Simulation summary

When amorphous SiO₂/largely crystalline HfO₂ with an oxide layer whose cations are 50% Na and 50% Ti is calculated with DFT (r2SCAN) (remark: a learned potential made the glass), the ΔV_th is -0.970 V, the increase in stack thickness is 1.994 Å and the formation energy per cation from the crystalline oxide is -0.705 eV.
We ran DFT (r2SCAN) on amorphous SiO₂/largely crystalline HfO₂ with an oxide layer whose cations are 75% Ga and 25% Nb (remark: a learned potential made the glass) and found that its ΔV_th is 0.107 V, its increase in stack thickness is 2.370 Å and its formation energy per cation from the crystalline oxide is 0.179 eV.
We ran DFT (r2SCAN) on amorphous SiO₂/largely crystalline HfO₂ with an oxide layer whose cations are 75% Be and 25% Y (remark: a learned potential made the glass) and found that its ΔV_th is -0.084 V, its increase in stack thickness is 1.469 Å and its formation energy per cation from the crystalline oxide is 0.329 eV.
We ran DFT (r2SCAN) on amorphous SiO2/largely crystalline HfO2 with an oxide layer of 75% Be and 25% Li (remark: a learned potential made the glass) and found that its ΔV_th is -0.210 V, its increase in stack thickness is 1.069 Å and its formation energy per cation from the crystalline oxide is 0.191 eV.